Sr3CuTiO6 [C2/c] was studied in PET-OMat-S (machine-learned potential), where its bulk modulus K equals 95 GPa.
Hf3TaBi2As2 [P3m1] was studied in r²SCAN+SOC, where its formation energy equals -0.5 eV atom⁻¹.
Within DFT-r2SCAN, Sr2Au2Bi [Immm] is found to have a volume per atom of 29 Å³/atom.
InGa3AsSb3 [P3m1] (keeping the InGa3PSb3 lattice) was studied in rSCAN, where its density of electronic states g(E) within roughly 0.2 eV on either side of the Fermi level equals 0.050 states/eV per atom.
V2Ni3 [Cmcm] was studied in DFT-r2SCAN, where its formation energy equals -0.2 eV atom⁻¹.
Within DFT-r2SCAN, Mn3FeNi4 [I4/mmm] is found to have a total magnetic moment per atom of 2.2 μB per atom.
Hf2PdN [Cmcm] (+3% axial strain in the [100] direction) was studied in DFT-r2SCAN, where its maximum distance from Pd to its first-shell neighbors equals 3.374 Å and its average lateral strain equals -0.758 %.
Within DFT-HSE06, Nb3Pd4Si4 [Immm] is found to have a calculated bandgap of 0.0 eV.
IrCu6 [Fmmm] was studied in DFT-r2SCAN, where its density of electronic states g(E) within roughly 0.2 eV on either side of the Fermi level equals 0.439 states/eV per atom.
Within DFT-r2SCAN, YScFe2CGe2 [Cm] is found to have a volume per atom of 15 Å³/atom.
Within mTASK, α-sodium monouranate (shear strain of +4.5% between the [010] and [100] directions) is found to have a calculated bandgap of 2.4 eV.
Within LAK, K2LiAlH6 [Fm-3m] is found to have a formation energy of -0.4 eV atom⁻¹.
Pb3CaO4 [Cmmm] was studied in DFT-PBEsol, where its bulk modulus K equals 103 GPa.
Re2GaC [P63/mmc] (at 10 GPa) was studied in SCAN, where its density of electronic states g(E) within roughly 0.2 eV on either side of the Fermi level equals 0.712 states/eV per atom.
Within rVV10, C20H20F6O4PS12 [P-1] is found to have a lowest zone-center optical phonon frequency (negative if imaginary) of 36.00 1/cm.
BaTiH4 [R-3m] was studied in DFT-PBEsol, where its bulk modulus K equals 61 GPa.